Simulation summary

Task: estimate the DFT-PBEsol result for inverse Heusler Fe2CoGa.
Answer: net magnetization 1.25 μ_B/atom
When Fe2CoGa (L2_1, Fm-3m) is measured, the saturation moment per atom is 1.27 μB.

Task: estimate the PBEsol+D3(BJ) result for Ba2CuAgSb2 (space group P-6m2) (superlattice with 1/1 periodicity).
Answer: enthalpy of formation -0.74 eV atom⁻¹

Q: What does PET-OMAD-S (machine-learned potential) give for YPtSiGe (space group Amm2) (1 + 1 superlattice)?
A: The bulk modulus B is 119 GPa.

Task: estimate the WC result for Bi2VSbO8 (space group I-4) (superlattice with 1/1 periodicity).
Answer: hole effective mass (harmonic mean over directions) 1.203 m0